Simulation summary

We ran r²SCAN+rVV10 on the V_Ta^{×} defect (next to 1 Cr, 9 Ta and 4 W) in Ta4WCr in P4/mmm (24-atom supercell) and found that its DOS within ~0.4 eV of EF is 0.951 states/eV per atom, its spin polarization near the Fermi level is -12.97 %, its M_tot per cell is 2.748 μ_B and its largest on-site spin moment is 1.774 μ_B.
When the O_N defect (next to 1 Cr, 1 Ti and 4 W) in TiWCr2N2 in P4mm (substituted fraction x = 1/8) is calculated with MS0, the DOS within ~0.4 eV of EF is 0.390 states/eV per atom.
When the Zr_Hf defect in MgHfPd2 in Fm-3m (substituted fraction x = 1/8) is calculated with r²SCAN+rVV10, the DOS within ~0.4 eV of EF is 0.564 states/eV per atom.
We ran HSE06 on the Cd_Sn defect in PdAuSn4 in P4/mmm (25% Cd-doped) and found that its DOS within ~0.4 eV of EF is 0.312 states/eV per atom.
When full-Heusler FeCo2Ga is calculated with LDA, the DOS within ~0.4 eV of EF is 0.658 states/eV per atom, the spin polarization near the Fermi level is -30.39 % and the largest on-site spin moment is 2.633 μ_B.
We ran r²SCAN on Ti3IrO in I4/mcm and found that its DOS within ~0.4 eV of EF is 0.711 states/eV per atom.
When Fe3Sn4 in C2/m is calculated with PBEsol, the DOS within ~0.4 eV of EF is 0.703 states/eV per atom and the largest on-site spin moment is 2.097 μ_B.
We ran r²SCAN on the Cd_Tl defect in Li5Tl2 in R-3m (substituted fraction x = 1/8) and found that its DOS within ~0.4 eV of EF is 0.334 states/eV per atom.
When Ti2NbAl9 in I4/mmm is calculated with r²SCAN+SOC, the DOS within ~0.4 eV of EF is 0.333 states/eV per atom.
When Se substituting for P in Y8ZnP3Te4 in R-3m (1 in 6) is calculated with r²SCAN, the DOS within ~0.4 eV of EF is 0.401 states/eV per atom.
We ran PBEsol on Fe2As2SbP in C2/m and found that its DOS within ~0.4 eV of EF is 0.579 states/eV per atom and its FeAsP–FeAsSb mixing energy (P2/m endmembers as reference) is -15.02 meV per atom.
We ran LDA on the Hf_V defect in V2MoSi in P42/mmc (substituted fraction x = 1/16) (remark: doubtful: the average over energy may be far from the value at the Fermi level itself, and can even change the other way) and found that its DOS within ~0.4 eV of EF is 0.865 states/eV per atom.
When a neutral Cu-on-Ag antisite (site 2 of 2) in Au12Ag3Cu in P4/mmm (32-atom cell) is calculated with r²SCAN, the DOS within ~0.4 eV of EF is 0.280 states/eV per atom.
We ran vdW-DF-cx on the Pb_Ta defect in Ta2Sn in I4/mmm (substituted fraction x = 1/18) and found that its DOS within ~0.4 eV of EF is 0.542 states/eV per atom.
When V2B3 in Cmcm is calculated with r²SCAN, the DOS within ~0.4 eV of EF is 0.378 states/eV per atom.
We ran HSE06 on the Sb_Sn defect (site 3 of 4) in Sn4Ge11Si in P3m1 (substituted fraction x = 1/12) and found that its DOS within ~0.4 eV of EF is 0.160 states/eV per atom.
We ran PBEsol on the Mn_Ru defect in Ba3ZrRu2O9 in P63/mmc (substituted fraction x = 1/4) (remark: doubtful: the cells may be in different spin or electronic states, so their differences needn't come from the stated change) and found that its DOS within ~0.4 eV of EF is 0.327 states/eV per atom.
When the V_Ni^{×} defect (site 1 of 3) in PtNi6AgAl8 in Cmmm (32-atom supercell) is calculated with GAM, the DOS within ~0.4 eV of EF is 0.390 states/eV per atom.
When the V_Rb^{×} defect (next to 6 S) in Rb4Fe2S5 in P-1 (44-atom supercell) is calculated with PBEsol (remark: not the ground state), the DOS within ~0.4 eV of EF is 0.496 states/eV per atom, the spin polarization near the Fermi level is 15.50 %, the M_tot per cell is 22.88 μ_B and the largest on-site spin moment is 2.834 μ_B.
We ran HSEsol on TaNb14Sb in P4/mmm and found that its DOS within ~0.4 eV of EF is 0.900 states/eV per atom.
We ran r²SCAN on the F_N defect (next to 6 Nb) in ZrNb3N4 in P-6m2 (substituted fraction x = 1/16) and found that its DOS within ~0.4 eV of EF is 0.311 states/eV per atom.
When a neutral V vacancy in V6WSi in Pm-3 (32-atom cell) is calculated with r²SCAN+SOC, the DOS within ~0.4 eV of EF is 0.955 states/eV per atom.
We ran r²SCAN+rVV10 on the V_Ba^{×} defect in Ba2SrPt7B2 in C2/m (36-atom supercell) and found that its DOS within ~0.4 eV of EF is 0.271 states/eV per atom.
We ran PBEsol on a neutral He interstitial in HfTi2N4 in Cmcm (42-atom cell) and found that its DOS within ~0.4 eV of EF is 0.106 states/eV per atom.